Simulation summary

compound; space group; system; method; remark; result
CrAl2; Pnma; spins ferromagnetic; LAK; -; "average DOS within approximately ±0.4 eV of the Fermi level 0.483 states/eV per atom; spin polarisation near the Fermi level -6.09 %; largest local magnetic moment (spin contribution) 2.288 μ_B"
NiAgB2Br8; P-3m1; -; LDA+U; doubtful: the average over energy may be far from the value at the Fermi level itself, and can even change the other way; average DOS within approximately ±0.4 eV of the Fermi level 0.278 states/eV per atom
Ir2NiCuAl2; P4mm; -; DFT-LDA; -; average DOS within approximately ±0.4 eV of the Fermi level 0.543 states/eV per atom
Hg2MgPb3Te6; #65; at 4 GPa; DFT (PBEsol); -; average DOS within approximately ±0.4 eV of the Fermi level 0.277 states/eV per atom
Bi2Al6Ti15As; #69; on the lattice of Ti15In6Bi2As; OFR2; -; average DOS within approximately ±0.4 eV of the Fermi level 0.956 states/eV per atom
La2SbSe; #227; +1.2% biaxial strain in the (001) plane; DFT (PBEsol); -; "average DOS within approximately ±0.4 eV of the Fermi level 0.461 states/eV per atom; strain-induced change in total energy 4.529 meV/atom; ⟨σ_∥⟩ (tension positive) 1.962 GPa"
Ni3Pt2CoSi6; #99; +0.5% uniaxial strain along [110]; DFT (PBEsol); -; "average DOS within approximately ±0.4 eV of the Fermi level 0.299 states/eV per atom; strain-induced change in total energy 0.271 meV/atom; uniaxial normal stress (compression negative) 1.442 GPa"
BaHg2; Imma; -; WC; -; average DOS within approximately ±0.4 eV of the Fermi level 0.728 states/eV per atom